Calculated properties

polar Pca2₁ phase of HfO₂ with 12.5 cat.% Y and 6.25 cat.% Mo, no applied stress, Hf₂₆Y₄Mo₂O₆₄ quasirandom supercell (one configuration), homogeneous reversal via polar-spacer layer interchange / DFT-r2SCAN (remark: not checked against measurements) / energy of the reversed state relative to the start, with the dopants left in place: 6.8 meV per formula unit / spontaneous polarization (half the charge switched along c): 45.2 μC/cm²
the aqueous cleavage of the Si-O bond of Si(OSiH3)F2-OSiH3 (a cluster model of SiO2) by acid hydrolysis with H3O⁺, 2 further explicit waters, etchant at 1 mol/L, associative path / ωB97M-V/C-PCM//B3LYP-D4 (remark: this method missed its lab check; the change with temperature is unreliable; a lower path may exist; probably too high, as the hydronium must stay beside the bond) / log10 of the Eyring rate per bond in s⁻¹ (80 °C, 1 mol/L of etchant): -2.1 / log10 of the Eyring rate per bond in s⁻¹ (160 °C, 1 mol/L of etchant): -1.0
bare Au(111), reaction Ti(NMe2)4 → Ti(NMe2)3* + NMe2* (dissociative adsorption), 1.16 nm² cell / r2SCAN+rVV10 / Bader charge of the reacting Ti atom at the transition state: 2.00 e / Bader charge of the reacting N atom at the transition state: -0.98 e
HfC [Fm-3m], F trapped at a vacancy of Hf, F next to 5 Hf and 1 C, host C displaced off the lattice sites / DFT-r2SCAN / vibrational energy ħω of F in the fixed host (lowest of three modes): 30 meV / vibrational energy ħω of F in the fixed host (middle of three modes): 30 meV / vibrational energy ħω of F in the fixed host (highest of three modes): 37 meV
otherwise H-covered Si(110), those unreacted Si-H bonds that were held in place (8 per cell) around the step Cl* + H* → HCl(g) (at two bonded surface atoms (Si-Cl and Si-H)), 1.3 nm² cell / finite-field PBEsol (remark: not checked against measurements; the product may have lower forms; each bond is taken as a local mode) / summed infrared intensity of their stretches (after the step, field normal to the surface): 57 km/mol
chlorinated monoclinic HfO2(-111), with 9.2 Cl per nm², reaction Hf* + 4 Cl* + 2 NH3(g) → Hf vacancy + HfCl2(NH2)2(g) + 2 HCl(g) at a top Hf atom (originally bonded to 4 O and 3 Cl), 1.31 nm² cell / HSE06-D3(BJ)//r2SCAN+rVV10 (remark: r2SCAN+rVV10 missed its lab check on which materials etch; includes the strain of a crowded layer; may include a rearrangement of the surface) / overall reaction energy per atom removed: 3.78 eV
HfZrO4 [Pc], Cr on Hf's site, polar orthorhombic phase, Hf and Zr in alternate (001) planes, charge 0, spin 1, about C1 symmetry, nucleus: O with 1 Cr at 1.96 Å, 1 Hf at 2.03 Å and 1 Zr at 2.15 Å, 1.96 Å from the atom with the most spin / DD-PBE0 on HSE06 geometries / isotropic ¹⁷O hyperfine coupling a: 2.06 MHz / axial ¹⁷O hyperfine coupling b (A∥ = a + 2b): 2.57 MHz / quadrupole coupling eQVzz/h of ¹⁷O: -3.28 MHz / net spin on the atom (in its Voronoi cell): 0.015 electrons
gas-phase reaction RuCl₂(CO)₃ + HCOOH → Ru(HCOO)Cl(CO)₃ + HCl / PW6B95-D3(BJ)//ωB97X-D3(BJ) (remark: the same calculation in ωB97M-V missed its lab check on transition metals' reaction enthalpies) / reaction enthalpy at 298 K: -37.6 kJ/mol
a-Si:H with 10 at.% H (H₁₂Si₁₀₈ model), reaction Si-H + H2S → Si-SH + H2 of one molecule with one Si-H bond, representative site, Si–H bond 1.5 Å, attacked Si bound to 1 H and 3 Si, leaving H bound to 1 Si / rev-vdW-DF2 on r2SCAN+rVV10 geometries (remark: the same calculation in r2SCAN+rVV10 missed its lab check on reaction energies; a learned potential made the glass; some cells of the glass have a lower form) / reaction energy (from the free gas and the empty glass, with the by-product removed to the gas, negative if favourable): -0.25 eV
reaction CoCp(CO)2* → Co(cyclo[CCHCHCHCH])(CO)2* + H* on Co/Si-terminated CoSi(100) precovered with 5.1 I per nm², cell cross-section 1.56 nm^2 / harmonic transition-state theory on r2SCAN+rVV10//rev-vdW-DF2 (remark: the same calculation in rev-vdW-DF2 missed its lab check on clean surfaces' barriers; the barrier may be too high, as the path starts above the reactants' lowest state; the slab's lower magnetic state isn't used; may be too fast, as any rise to the separated fragments isn't counted) / log10 of the forward rate constant in s⁻¹ (200 °C): 7.9 / log10 of the forward rate constant in s⁻¹ (300 °C): 8.7 / log10 of the forward rate constant in s⁻¹ (400 °C): 9.4 / log10 of the reaction probability per collision from the gas (300 °C, if the layer doesn't block it): -5.4
ScF3(100) at its fivefold site, reaction Sc(NH2)3* → Sc vacancy + Sc(NH2)3(g) at a top Sc atom (originally bonded to 5 F), 1.62 nm² cell / ωB97M-V//r2SCAN+rVV10 (remark: not checked against measurements; a state may be metastable; includes a rearrangement of the surface; the vacancy's form may be peculiar to r2SCAN+rVV10) / desorption energy of the etch product: 5.86 eV
Q³ α-cristobalite SiO₂(101) surface (4.9 SiOH nm⁻²), band of the bend of OH bonded to Hf (one mode per cell) at the reacting site after the step Hf-O-H* + Ti(OMe)4 → Hf-O-Ti(OMe)3* + MeOH (earlier: HfCl4 binds at O-H and loses Cl as HCl, then H2O replaces the grafted group's Cl with OH, releasing HCl (three times)), supercell cross-section 1.6 nm² / r2SCAN+rVV10 (remark: not checked against measurements; the product may have lower forms; less sure, as it couples to atoms that were held) / infrared intensity (per cell, field normal to the surface): 98 km/mol
regular Si-N bond near the Si₄O₅N₂/Si(001) interface, 0.9 Å into the Si from interface 1, total charge 0, reaction: Si-N + H2O → Si-OH + H-N / r2SCAN+rVV10 (remark: one path at one site in one model; an end point may not be fully relaxed; not checked against measurements) / energy of the initial state relative to the neutral site alone and H2O in the gas: -0.57 eV / energy of the transition state relative to the neutral site alone and H2O in the gas: 3.09 eV / energy of the final state relative to the neutral site alone and H2O in the gas: 0.90 eV
N vacancy plus F close to the interface between Al₂O₃ and the (0001) face of GaN, interface 1 (Al₂O₃ on Ga-polar GaN(0001)), 4.1 Å into the GaN / HISS (remark: one site in one model; a metastable level in HSE06; the same calculation in HSE06 missed its lab check) / transition level above valence band of GaN (+2/+1): 3.26 eV / transition level above valence band of GaN (+1/0): 2.90 eV
non-crystalline In–Ga–Zn oxide with [In]:[Ga]:[Zn] = 1:3:6, O atom (neighbours Ga at 1.93 Å (which has 4 O), Zn at 1.97 Å (4 O), Zn at 1.99 Å (3 O), In at 2.16 Å (5 O); 2.54 Å from the defect) at an O vacancy (charge +2; the missing O was bonded to 1 Ga and 3 Zn; nearest metals Zn at 2.0 Å, Zn at 2.5 Å, Zn at 2.8 Å, Zn at 2.8 Å and Ga at 3.0 Å) / r2SCAN ΔSCF (remark: not checked against measurements; a learned potential made the glass; includes a lasting rearrangement of the glass; without the cell's charged background, about 0.2 eV higher per unit of positive charge) / core-level O 1s binding-energy shift (relative to its element's mean in the defect-free film): 1.16 eV
alpha-Al₂O₃ [#167], Rh at an interstitial site, charge +1, spin 1, about S6 symmetry, nucleus: Al with 6 O at 1.82 to 2.09 Å and 1 Rh at 2.24 Å, 2.24 Å from the atom with the most spin, mean of 2 alike / DFT-HSE06 / quadrupole coupling eQVzz/h of ²⁷Al: -5.55 MHz / field-gradient asymmetry η: 0.00 / net spin on the atom (in its Voronoi cell): -0.012 electrons / net s spin on the atom (in its PAW sphere): -0.004 electrons / net p spin on the atom (in its PAW sphere): -0.005 electrons / net d spin on the atom (in its PAW sphere): -0.002 electrons
amorphous InZnO_x (In/Zn = 5/1), O atom (bonded to 4 In; 3.04 Å from the defect) at an O vacancy (charge +2; the missing O was bonded to 3 In; nearest metals In at 2.2 Å, In at 2.4 Å, In at 2.7 Å, Zn at 2.9 Å and In at 3.4 Å) / LAK on r2SCAN geometries (remark: such values missed their lab check; a learned potential made the glass) / quadrupole coupling C_Q of ¹⁷O: -1.73 MHz
amorphous InGaZnO4 with 6.9 OH per nm², band of the torsion of OH bonded to Ga (mixed with the skeletal bend at Si bonded to four O; Ga-O stretch of O bonded to Ga and Si; 2 modes per cell) at the reacting site after the step O-H* + Si(OEt)4 → O-Si(OEt)3* + EtOH, 1.2 nm² cell / rev-vdW-DF2 (remark: not checked against measurements; one small patch, and a learned potential made the glass; the product may have lower forms) / infrared intensity (per cell, field normal to the surface): 11 km/mol
α-AlF3(01-12) at its sixfold site, reaction Al* + 3 F* + 2 Hacac(g) → Al vacancy + AlF(acac)2(g) + 2 HF(g) at a top Al atom (originally bonded to 6 F), 1.92 nm² cell / r2SCAN+rVV10 (remark: this method missed its lab check on which materials etch) / overall reaction energy per atom removed: 4.65 eV
hcp Ru Σ7 (0001) twist grain boundary containing Ge, areal solute density 1/1.33 nm⁻² / RPBE (remark: the same calculation in r2SCAN missed its lab check) / segregation energy from a substitutional site in bulk Ru (negative if bound) (most stable site): -0.67 eV
W(110), with half a layer of O in threefold hollows (2×1), surface W atom (bonded to O and 10 W, and to Cl of the adsorbate; 1.1 Å below the adsorbate-free surface's top heavy atom; one of 2 alike) beside the adsorbed product of the step MoO2Cl2 → MoO2Cl* + Cl*, coverage 0.88 per nm² / r2SCAN ΔSCF on r2SCAN+rVV10 geometries (remark: its lab check passed, but had no case like this; the product may have lower forms) / core-level W 4f7/2 binding energy (from the Fermi level, calibrated to one measured line): 31.59 eV / core-level W 4f7/2 binding-energy shift (relative to the substrate's own line): 0.20 eV / initial-state part of the W 4f7/2 shift (relative to the substrate's own line): 0.38 eV / final-state (screening) part of the W 4f7/2 shift (relative to the substrate's own line): -0.18 eV
RuTi [Pm-3m], Ge migration by the vacancy mechanism, on Ru's site, paired with a vacancy of Ru / optB86b-vdW on r2SCAN geometries (remark: not checked against measurements) / solute-vacancy binding energy (positive if they attract): 0.21 eV
MgO, complex of Ti replacing Mg and B replacing Mg, charge -1, spin 1, about Cs symmetry, nucleus: Ti with 6 O at 2.08 to 2.28 Å and 1 B at 2.17 Å, part of the defect and with the most spin / PBEsol on HSE06 geometries (remark: not checked against measurements) / quadrupole coupling eQVzz/h of ⁴⁷Ti: -40.7 MHz
InPd₂ [#62] / DFT-r2SCAN (remark: not checked against measurements) / electron-phonon coupling constant λ: 0.261 / transport electron-phonon coupling constant λ_tr (along a): 0.281 / transport electron-phonon coupling constant λ_tr (along b): 0.248 / transport electron-phonon coupling constant λ_tr (along c): 0.266 / logarithmic average phonon energy ω_log: 10.9 meV
NH₃-mediated aqueous hydrolysis of the Si-O linkage of the cluster Si(OH)₃-OPO(OH)₂ (phosphosilicate glass model), associative alternative to the lowest reaction path identified, at 1 M etchant with 3 more explicit waters / LC-ωPBE-D3(BJ)/SMD//B3LYP-D4 (remark: this method missed its lab check) / Gibbs energy barrier at 25 °C (largest rise from the reactants or any minimum reached first): 50.2 kJ/mol
an In dangling bond (backed by two P and one O) near the interface of Al2O3 on In-terminated InP(001), 0.5 Å into the InP from interface 1, the upper cation-terminated (001) face of InP against Al2O3, total charge 0, reaction: In• + HCl → In-Cl + H / DFT-HSE06 (remark: one path at one site in one model; the released atom ends up bonded, not free; a higher saddle may be missing; not checked against measurements) / forward barrier: 0.64 eV
reactant complex of the gas-phase protolysis Rh(MeCp)(chd) + HCOOH → Rh(HCOO)(chd) + MeCpH, singlet; MeCpH: 1-methylcyclopentadiene, chd: 1,3-cyclohexadiene / ωB97M-V//ωB97X-D3(BJ) (remark: not checked against measurements) / enthalpy at 298 K relative to the separated reactants: -28.9 kJ/mol
Al(CH₂CHCH₂)Cl* → AlCl* + CH₂CHCH₂* on Al-terminated NiAl(100) / optB88-vdW//rev-vdW-DF2 (remark: this method puts whole depositions too far uphill) / reaction energy (each species adsorbed separately): -0.82 eV
*Hf(NH₂)Br + *H → *Hf(NH₂) + *HBr on the mixed Hf/N-terminated HfN(100) surface / harmonic transition-state theory on r2SCAN+rVV10//rev-vdW-DF2 (remark: the same calculation in rev-vdW-DF2 missed its lab check on barriers; freeing the products takes more than this barrier; the path's real top is probably higher; probably too high; only an estimate, as no saddle converged; a reactant or product has no intact minimum) / log10 of the forward rate constant in s⁻¹ (200 °C, per site at unit coverages): -25.6 / log10 of the forward rate constant in s⁻¹ (300 °C, per site at unit coverages): -18.6 / log10 of the forward rate constant in s⁻¹ (400 °C, per site at unit coverages): -13.6
reaction Pt(acac)2(g) → Pt(s) + 3 C2H4(g) + 4 CO(g) + H2(g), acac: acetylacetonate / CCSD(T) with measured sublimation enthalpies / reaction enthalpy at 298 K: 3.12 eV
unsupported 8-cation-layer (101) slab cleaved from ferroelectric o-ZrO₂ (Pca21), polar axis along c, under +1.5% biaxial strain, 1 OH⁻ adsorbed on the positive surface and 1 H⁺ on the negative surface per 38 Å² cell / r2SCAN+rVV10 (remark: not checked against measurements; the bare film is only metastable) / energy change from the bare film (per pair of charges put on the faces, taking up H2O, negative if favorable): -3.051 eV
hexagonal BN, complex of a N-on-B antisite defect and a B-on-N antisite defect, at the measured lattice, charge +1, spin 1/2, about Cs symmetry, nucleus: N with 3 B at 1.44 to 1.50 Å, 2.65 Å from the atom with the most spin / PBEsol on HSE06 geometries / isotropic ¹⁴N hyperfine coupling a: 1.30 MHz / axial ¹⁴N hyperfine coupling b (A∥ = a + 2b): 2.81 MHz / quadrupole coupling eQVzz/h of ¹⁴N: 0.11 MHz / net spin on the atom (in its Voronoi cell): 0.054 electrons